compound & symmetry & theory & result \\
\hline
Ir$_2$VTa & P4/mmm & DFT (r2SCAN) & 5d-projected electron count per Ta site in the occupied bands 4.0; band center ε_5d − E$_F$ of occupied Ta states -2.93 eV; 3d-projected electron count per V site in the occupied bands 3.8; band center ε_3d − E$_F$ of occupied V states -2.52 eV; 5d-projected electron count per Ir site in the occupied bands 7.9; band center ε_5d − E$_F$ of occupied Ir states -3.61 eV \\
HoNaSe$_2$ & R$\bar{3}$m & r²SCAN+rVV10 & ratio of bulk to shear moduli (K/G) 1.48; v$_l$ 3.86 km s⁻¹; transverse elastic wave velocity v$_t$ 2.31 km s⁻¹; mean acoustic wave velocity 2.55 km s⁻¹; Debye temperature θ$_D$ 261 K; minimum lattice thermal conductivity 0.55 W m⁻¹ K⁻¹ \\
Ta2Cr3Si & R-3m & DFT (r2SCAN) & elastic tensor component C$_{11}$ 451 GPa; elastic tensor component C$_{12}$ 172 GPa; elastic tensor component C$_{13}$ 141 GPa; elastic tensor component C$_{33}$ 485 GPa; elastic tensor component C$_{44}$ 139 GPa; elastic tensor component C$_{14}$ 7.2 GPa \\
Mn3P4 & C2/m & DFT (r2SCAN) & elastic tensor component C$_{44}$ 101 GPa; elastic tensor component C$_{55}$ 108 GPa; elastic tensor component C$_{66}$ 113 GPa; elastic tensor component C$_{15}$ -26.6 GPa; elastic tensor component C$_{25}$ 25.2 GPa; elastic tensor component C$_{35}$ 12.0 GPa \\
ZnLa$_3$O & Imma & r²SCAN+rVV10 & unscreened Drude plasma energy 3.00 eV; lowest bare plasma energy over all polarisations 2.94 eV; lowest bulk plasmon energy 8.28 eV; −ε$_1$/ε$_2$ at 633 nm 0.31; fraction of incident sunlight absorbed by an opaque specimen 38 %; luminous transmittance of a 10 nm thick film 24 % \\
Gd & Fm-3m & DFT (r2SCAN) & Re ε$_r$ at 633 nm wavelength 1.2; imaginary part of the dielectric constant at a wavelength of 633 nm 14 \\
LiBC$_4$O$_8$ & Pnma & DFT (r2SCAN) & average Bader volume per Li atom 3.5 Å3; average Bader volume per B atom 1.2 Å3; average Bader volume per C atom 4.5 Å3; average Bader volume per O atom 16.5 Å3 \\
vanadium digermanide (VGe$_2$) & I4/mcm & DFT (r2SCAN) & lightness (L*) 78; CIE a* 1; colour coordinate b* 1; CIELAB chroma C* 2 \\
CeTlP$_2$Se$_6$ & P2$_1$/c & r²SCAN+rVV10 & valence band edge splitting ΔE$_v$ between spin channels 0.41 eV; width of the fully spin-polarized energy window above the CBM 0.60 eV \\
GaZn$_3$Ca$_2$ & Cm & DFT (r2SCAN) & mean Bader effective charge Q$_B$ of Ca 1.36 e; mean Bader effective charge Q$_B$ of Zn -0.62 e; mean Bader effective charge Q$_B$ of Ga -0.85 e \\
Sn$_2$CoLa$_2$ & C2/m & DFT (r2SCAN) & computed band gap 0.00 eV \\
Ti6ZnAs2 & P-62m & DFT (r2SCAN) & Drude plasma frequency 2.66 eV; root-mean-square Fermi velocity 2.42 ×10⁵ m/s; product of electrical resistivity ρ and carrier mean free path λ 18.0 ×10⁻¹⁶ Ω m²; smallest intraband plasma frequency 1.76 eV; ω$_p$,max 3.87 eV; ρλ product along the best axis 8.46 ×10⁻¹⁶ Ω m² \\
VCeO$_4$Cl & C2/m & DFT (r2SCAN) & energy separation between the two highest valence bands 0.09 eV \\
Fe6Al2B & P-62m & DFT (r2SCAN) & elastic tensor component C$_{11}$ 232 GPa; elastic tensor component C$_{12}$ 106 GPa; elastic tensor component C$_{13}$ 117 GPa; elastic tensor component C$_{33}$ 232 GPa; elastic tensor component C$_{44}$ 98.7 GPa \\
Ag$_2$EuBaP$_2$ & P$\bar{3}$m1 & DFT (r2SCAN) & shortest Ag–P bond length 2.56 Å; shortest Eu–Ag bond length 3.21 Å; shortest Ba–P bond length 3.43 Å \\
BiLa$_7$Sb$_2$N$_2$ & I4/mmm & r²SCAN+rVV10 & mean imaginary dielectric constant ε₂ due to interband transitions at wavelengths of 800 to 2500 nm 23 \\